Calculated properties

compound, case, functional, remark, result
a-SiO2 with OH coverage of 4.1 nm⁻², "N atom (in a molecule with no bond to the surface; bonded to 2 C and Hf; one of 3 alike) of intact adsorbed HfCp(NMe2)3, adsorbed at a surface density of 0.69 × 10¹⁴ per cm²", r²SCAN+rVV10, "one small patch, and a learned potential made the glass; the surface is metastable, as it has a lower form; at best metastable, as a reacted form is lower", shortest bond length N-C 1.44 Å; longest bond length N-C 1.46 Å; bond length N-Hf 2.02 Å; height above the adsorbate-free surface's top heavy atom 2.9 Å
surface-hydroxylated m-HfO2(-111) (2.3 OH_t and 2.3 OH_br per nm²), "N atom (in C4H12NSi; bonded to 2 C and Si, and to Hf of the surface) of the adsorbed product of the step O-H* + SiMe2(NMe2)2 → O-SiMe2(NMe2)* + HNMe2, adsorbed at a surface density of 0.76 × 10¹⁴ per cm²", r²SCAN+rVV10, the product may have lower forms, shortest bond length N-C 1.48 Å; longest bond length N-C 1.49 Å; bond length N-Si 1.82 Å; bond length N-Hf (to the surface) 2.59 Å; height above the adsorbate-free surface's top heavy atom 0.8 Å